Computed values

| formula | symmetry | system | functional | remark | result | measured |
|---|---|---|---|---|---|---|
| Mo₃S₄Se₂ | Cm | (001) plane strained biaxially by +1.5% | OFR2 | - | hole mass (harmonic mean over directions) 0.875 m_e | - |
| In4B3P7 | Imm2 | - | PBEsol | doubtful: the gap is so narrow that the bands may be inverted | hole mass (harmonic mean over directions) 0.183 m_e | - |
| Ag₂C₂N₂TeSe | P3m1 | - | r2SCAN | - | hole mass (harmonic mean over directions) 0.484 m_e | - |
| Al₅Sb₃Te₃ | Pmm2 | - | PBEsol+D3 | - | hole mass (harmonic mean over directions) 0.648 m_e | - |
| ZnAlInS₂Te₂ | C2 | - | WC | - | hole mass (harmonic mean over directions) 0.290 m_e | - |
| BiMoN₃ | Ama2 | - | r2SCAN | - | hole mass (harmonic mean over directions) 0.453 m_e | - |
| AgAlSiS₄ | C2 | - | PBEsol | - | hole mass (harmonic mean over directions) 0.887 m_e | - |
| PbCd₂SSe₂ | Cm | - | LDA | - | hole mass (harmonic mean over directions) 0.772 m_e | - |
| SiO2 | P212121 | +2% biaxial strain in the (010) plane, other dimensions held | PBEsol | - | hole mass (harmonic mean over directions) 1.678 m_e; energy relative to the unstrained cell 0.806 meV/atom; mean in-plane stress, positive in tension 0.780 GPa | - |
| LiAg2Cl3 | Cmcm | - | LDA | - | hole mass (harmonic mean over directions) 0.597 m_e; energy relative to the I4/mmm order -3.936 meV/atom; median energy of the optical transitions 7.196 eV | - |
| cubic monocalcium silicate perovskite | - | -4.5% strain applied along the [001] axis | TASK | - | hole mass (harmonic mean over directions) 0.929 m_e | - |
| MgCdSTe | R3m | - | r2SCAN | - | hole mass (harmonic mean over directions) 0.359 m_e; shear modulus (Hill average) 15.91 GPa; Young's modulus (Hill average) 42.88 GPa; elastic constant C11 72.69 GPa; elastic constant C12 34.64 GPa | - |
| alpha-elemental boron | - | ε = +1.6% along [112̄0], all other strain components zero | PBEsol | - | hole mass (harmonic mean over directions) 0.287 m_e; energy relative to the unstrained cell 1.973 meV/atom; uniaxial stress, positive in tension 6.981 GPa | unstrained B (β-rhombohedral, R-3m): hole mass = 1.8 m_e |
| RbCdCl₂Br | P4/mmm | +2% strain applied along the [001] axis | r²SCAN+D3(BJ) | - | hole mass (harmonic mean over directions) 0.578 m_e; energy relative to the unstrained cell 1.671 meV/atom; uniaxial stress, positive in tension 1.003 GPa | - |
| NaAu₃ZrTe₄ | P4̄2m | (100) plane strained biaxially by -1.2% | r²SCAN+SOC | doubtful | hole mass (harmonic mean over directions) 1.159 m_e | - |
| RbCuF₆ | R3̄m | lattice fixed to that of RbAgF₆ | optB88-vdW | doubtful: the gap is so narrow that the bands may be inverted | hole mass (harmonic mean over directions) 4.620 m_e | - |